RbCdSb in P-6m2, start: r²SCAN by G0W0 from r²SCAN => smallest vertical quasi-particle gap at the G₀W₀ level with an r²SCAN reference 0.80 eV, lowest direct bandgap relative to the fundamental bandgap (one-shot GW from r2SCAN) 0.28 eV
monoclinic Pb2 Rb2 S3 in C2/c by r²SCAN+rVV10 => atomic volume 33.8 Å³/atom
monoclinic Ni7 Rh1 V2 in Pm by DFT (PBE) => density 8.85 g/cc, E_hull (compound itself excluded from the hull) 49 meV/atom, E_coh per atom 5.15 eV/atom, DOS(EF) 1.60 per eV per atom
orthorhombic Ag1 Cr1 K2 Te2 in Pccm by r2SCAN meta-GGA => net magnetization 0.00 μB per atom
tetragonal O4 Th1 Ti1 in I41/a by r2SCAN meta-GGA => computed lowest direct bandgap 4.28 eV
cubic Al1 H6 K1 Sr1 in F-43m by r2SCAN meta-GGA => computed band gap 3.44 eV
trigonal Ga1 Lu1 O6 W1 in P312 by HSE06 hybrid DFT => computed lowest direct bandgap 4.52 eV, density 8.16 g/cc
cubic In1 Lu1 Ru2 in Fm-3m by r2SCAN meta-GGA => density 11.77 g/cc, E_hull (compound itself excluded from the hull) 137 meV/atom, E_coh per atom 5.04 eV/atom, DOS(EF) 1.18 per eV per atom
hexagonal Mn3 O4 Zn1 in P63mc by r²SCAN+U => max. atomic moment 4.03 μ_B, saturation magnetization 0.00 T, energy change from FM to the most stable non-FM ordering -101 meV per magnetic atom
hexagonal As1 Co1 Cr1 in P-62m by DFT (PBE) => density 7.94 g/cc, E_hull (compound itself excluded from the hull) 24 meV/atom, E_coh per atom 4.21 eV/atom, DOS(EF) 0.82 per eV per atom
Li3Ti4O9 in C2/m by DFT (PBEsol) => formation enthalpy -2.87 eV/atom
RhI2Cl in C2/c by r²SCAN+rVV10 => formation enthalpy -0.54 eV/atom